## adsorbate-free Ru (0001) facet, surface Ru atom (bonded to 9 Ru, and to 2 C of the adsorbate; 0.2 Å above the adsorbate-free surface's top heavy atom; one of 2 alike) beside intact adsorbed dicobalt hexacarbonyl tert-butylacetylene, coverage 0.63 per nm²
r2SCAN on r2SCAN+rVV10 geometries results
remark: partly dissociated, with a bond stretched by over 18%
Bader charge on Ru in the ground state: 0.14 e
net Bader charge of the core-ionized ruthenium atom, core-hole charge included: -0.16 e

## added Ru atom in a-AlN, charge +1, mean over cells
DFT (r2SCAN) results
remark: a learned potential made the glass
Bader charge of Ru at the start of migration: -0.02 e
E_strain(IS) of the amorphous host, migration: 2.06 eV